- NaCdAs in F-43m, (110) surface, 4.6 Å film: r²SCAN+rVV10 E_surf 0.4 J/m²
- TiRu5Si4 in P4/mmm, (101) surface, 5.8 Å film: PBEsol E_surf 2.9 J/m²
- rhombohedral CdCN2 (cadmium cyanamide) in R-3m, (11-20) face, 5.3 Å film: r2SCAN E_surf 0.6 J/m²
- orthorhombic Cd3Zn2Se2Te3 in Imm2, (100) face, 8.7 Å film: SCAN+rVV10 (remark: doubtful: it includes the strain energy of another functional's geometry) E_surf 0.3 J/m²
- tetragonal cesium lithium chloride (CsLiCl2) in P4/nmm, (001) face, 9.4 Å film: PET-OMAD-S (machine-learned potential) E_surf 0.1 J/m²
- tetragonal Ti2Nb2CN3 in P4/mmm, (110) face, 6.5 Å film: SOGGA (remark: doubtful: it includes the strain energy of another functional's geometry) E_surf 1.7 J/m²
- trigonal CaAlSiH in P3m1, (11-20) face, 4.1 Å film: r²SCAN+rVV10 E_surf 1.1 J/m²
- tetragonal tantalum tungsten molybdenum nitride (Ta2WMo3N4) in P4mm, (110) face, 6.4 Å film: r²SCAN+SOC (remark: doubtful: it includes the strain energy of another functional's geometry) E_surf 2.3 J/m²
- tetragonal Cu-Ga-Al compound CuGaAl in P4/nmm, (100) face, 22.4 Å film: PBEsol E_surf 1.3 J/m²
- Rh4NiIn5 in P4/mmm, (110) surface, 8.8 Å film: r2SCAN E_surf 1.2 J/m²
- monoclinic Ti3C2O in C2/m, (010) face, 4.5 Å film: HISS (remark: doubtful: it includes the strain energy of another functional's geometry) E_surf 2.9 J/m²
- YAgAl in P-6m2, (11-20) surface, 9.1 Å film: PBEsol (remark: doubtful: the cells may differ in a second way, such as a distortion that only some of them made, so their differences needn't come from the stated change) E_surf 1.5 J/m²
- tetragonal strontium oxide (Sr5O4) in I4/m, (001) face, 10.4 Å film: r²SCAN+D3(BJ)-ATM E_surf 0.5 J/m²
- DyTlSe2 in R-3m, (11-20) surface, 4.1 Å film: PBEsol E_surf 0.5 J/m²
- tetragonal Na3TaS4 (sodium tetrathiotantalate) in I-42m, (100) face, 9.2 Å film: r²SCAN+SOC (remark: doubtful: it includes the strain energy of another functional's geometry) E_surf 0.4 J/m²
- orthorhombic Zr3SiO in Cmcm, (100) face, 7.0 Å film: HSE12s (remark: doubtful: it includes the strain energy of another functional's geometry) E_surf 2.1 J/m²